Computed values

formula  symmetry  case  functional  remark  migration barrier [eV]
Cu  Fm-3m  jump of one solute V atom into a neighboring Cu vacancy, 2.53 Å jump with fractional vector 0, 0.5, 0.5  RPBE  not checked against measurements; sensitive to the k-points; not relaxed in its magnetic state  0.54
columbium (Nb)  #229  exchange of a solute Co atom with a neighboring Nb vacancy, jump vector (0.5, 0.5, 0.5) in fractional coordinates, jump length 2.86 Å  RPBE  not checked against measurements  1.01
elemental tantalum (Ta)  #229  exchange of a solute Ir atom with a neighboring Ta vacancy, jump vector (0.5, 0.5, 0.5) in fractional coordinates, jump length 2.86 Å  RPBE  not checked against measurements  1.35
Pt2Al3  P-3m1  jump of one host Pt atom into a neighboring Pt vacancy, 2.98 Å jump with fractional vector 0.33, 0.67, -0.33  r²SCAN  not checked against measurements  3.14